Calculated properties

1. PtGe2 [Pnnm]: PBEsol net spin moment 0.00 μ_B/atom
2. V2TaC [#164]: r2SCAN net spin moment 0.00 μ_B/atom
3. monoclinic calcium gallate: HSE06 net spin moment 0.00 μ_B/atom
4. Cr3CoMg2S8 [#166]: r2SCAN net spin moment 0.00 μ_B/atom